DFT results

CdPbSe$_{2}$ (P-4m2) by PBEsol (remark: doubtful) -> total (electronic + ionic) dielectric constant 13
half-Heusler TaFeSb (F-43m) by PET-OMat-S+D3(BJ) (machine-learned potential) -> formation enthalpy -0.3 eV per atom
Cu, +1.5% biaxial strain in the (001) plane by PBE -> basal-plane resistivity scaling figure of merit (ρ$_{0λ}$) 6.789 10⁻¹⁶ Ω m², out-of-plane (c-axis) ρλ product 6.889 10⁻¹⁶ Ω m², energy relative to the unstrained structure 1.159 meV atom⁻¹, mean biaxial stress (tension positive) 1.249 GPa
TiTaNbC$_{3}$ (I4mm) by MACE-MPA-0 (machine-learned potential) -> formation enthalpy -0.7 eV per atom
CaAlSiH (P3m1), -1% biaxial strain in the (0001) plane by PBEsol -> calculated energy band gap 0.2 eV
RuIrNiAl$_{3}$ (P4mm) by PBEsol -> bulk modulus B 212 GPa
In2GaP2As (I-4m2) by PBEsol -> formation enthalpy -0.2 eV per atom
PtCuAl$_{3}$ (P3m1), on the lattice of NiCuAl3 by PBEsol -> DOS near E$_{F}$ (about ±0.2 eV) 0.194 states/eV per atom, Drude plasma energy ħω_p averaged over directions 5.614 eV, intraband plasma energy for polarisation parallel to the basal plane 5.883 eV, unscreened plasma frequency along c 5.032 eV, direction-averaged ρλ 15.05 10⁻¹⁶ Ω m², basal-plane resistivity scaling figure of merit (ρ$_{0λ}$) 13.84 10⁻¹⁶ Ω m²